With PBE+D3, we obtain for a CuLiCl2(11-20) slab [P3m1] (slab thickness = 3.9 Å) (remark: doubtful: it includes the strain energy of another functional's geometry) a specific surface energy of 0.27 J/m^2.

With r²SCAN, we obtain for the (0001) surface of delta-Pd2Al3 [P-3m1] (15.7 Å film) (remark: doubtful: it includes the strain energy of another functional's geometry) a specific surface energy of 1.62 J/m^2.